Task: estimate the PET-OMat-S (machine-learned potential) result for Cs6PAs (P-6m2).
Answer: arithmetic mean of the Voigt and Reuss shear moduli 3.46 GPa, Young's modulus E in the Hill approximation 9.17 GPa, single-crystal elastic constant C11 12.62 GPa, single-crystal elastic constant C12 8.44 GPa, single-crystal elastic constant C13 3.76 GPa and single-crystal elastic constant C33 22.84 GPa

Task: estimate the EAM (force field) result for FeCoPd (P3m1).
Answer: arithmetic mean of the Voigt and Reuss shear moduli 52.77 GPa, Young's modulus E in the Hill approximation 143.1 GPa, single-crystal elastic constant C11 264.0 GPa, single-crystal elastic constant C12 130.5 GPa, single-crystal elastic constant C13 105.9 GPa and single-crystal elastic constant C33 274.9 GPa